[r2SCAN meta-GGA] a-InGaZnO4 obtained at a quenching rate of 3 K ps⁻¹, O atom (bonded to 2 Ga and 2 Zn; 3.01 Å from the defect) at interstitial H (charge +1; as a hydroxyl; nearest metals Zn at 2.4 Å, Zn at 2.5 Å, In at 2.7 Å, Ga at 2.7 Å and Zn at 2.8 Å) (remark: not checked against measurements; a learned potential made the glass; includes a lasting rearrangement of the glass; without the cell's charged background, about 0.2 eV higher per unit of positive charge; with the core hole its sign may differ): initial-state chemical shift of the O 1s binding energy from its mean in the defect-free film = 0.88 eV, initial-state O 1s core-level binding energy shift relative to the same atom in the defect-free structure = 0.06 eV